tetragonal Sn₂PbBaO₆ (I4mm, no. 107)
functional: PBEsol
frequency of the lowest Γ-point optical mode (negative values denote imaginary frequencies): -81.03 cm⁻¹

SnBr₂, 2D sheet
functional: LDA
frequency of the lowest Γ-point optical mode (negative values denote imaginary frequencies): 78.55 cm⁻¹

cubic ordered Sn₀.₇₅Si₀.₂₅C (P4̄3m, no. 215), +1.5% biaxial strain in the (001) plane
functional: PBEsol
frequency of the lowest Γ-point optical mode (negative values denote imaginary frequencies): 136.8 cm⁻¹
orientationally averaged electronic relative permittivity εr,∞: 9.459
long-wavelength refractive index n∞ averaged over polarisation directions: 3.075

monoclinic SiCO₄ (Cc, no. 9)
functional: SevenNet-l3i5 (machine-learned potential)
frequency of the lowest Γ-point optical mode (negative values denote imaginary frequencies): 100.3 cm⁻¹

trigonal BeMgO₂ (P3m1, no. 156)
functional: LDA
frequency of the lowest Γ-point optical mode (negative values denote imaginary frequencies): 224.3 cm⁻¹

SnGeSe2, sheet, +0.8% uniaxial strain in its plane, at right angles to a shortest lattice vector
functional: CHGNet 0.3.0 (machine-learned potential)
frequency of the lowest Γ-point optical mode (negative values denote imaginary frequencies): 21.82 cm⁻¹

monoclinic Sc₂Sn₂Se₅ (Cm, no. 8)
functional: PET-OMat-S (machine-learned potential)
frequency of the lowest Γ-point optical mode (negative values denote imaginary frequencies): 37.98 cm⁻¹

hexagonal ordered InSe₀.₅S₀.₅ (P6₃mc, no. 186), at 4 GPa
functional: PBEsol+D3
frequency of the lowest Γ-point optical mode (negative values denote imaginary frequencies): 29.06 cm⁻¹

alpha-Pt₂Si, +3.6% biaxial strain in the (110) plane, other dimensions held
functional: PBEsol
frequency of the lowest Γ-point optical mode (negative values denote imaginary frequencies): 106.8 cm⁻¹

GaAl5PAs5 (Cm)
functional: MACE-MPA-0 (machine-learned potential)
frequency of the lowest Γ-point optical mode (negative values denote imaginary frequencies): 76.23 cm⁻¹

monoclinic Sn₂Au₃Ag₃ (Pm, no. 6)
functional: MACE-MPA-0 (machine-learned potential)
frequency of the lowest Γ-point optical mode (negative values denote imaginary frequencies): 30.88 cm⁻¹

thortveitite-type Mg₂As₂O₇, +1.6% uniaxial strain along [100]
functional: PBEsol
remark: doubtful
frequency of the lowest Γ-point optical mode (negative values denote imaginary frequencies): -84.78 cm⁻¹

rhombohedral Al₂Sc₂C₂Si (R3m, no. 160)
functional: SevenNet-0 (machine-learned potential)
frequency of the lowest Γ-point optical mode (negative values denote imaginary frequencies): 75.56 cm⁻¹

InGaSb2 (P3m1)
functional: PBE
frequency of the lowest Γ-point optical mode (negative values denote imaginary frequencies): 32.84 cm⁻¹

rhombohedral HfGeSi₄N₈ (R3m, no. 160)
functional: PET-MAD-S 1.6 (machine-learned potential)
frequency of the lowest Γ-point optical mode (negative values denote imaginary frequencies): 128.4 cm⁻¹

trigonal PbGeSi₂O₈ (P3m1, no. 156)
functional: MACE-MPA-0 (machine-learned potential)
frequency of the lowest Γ-point optical mode (negative values denote imaginary frequencies): -202.2 cm⁻¹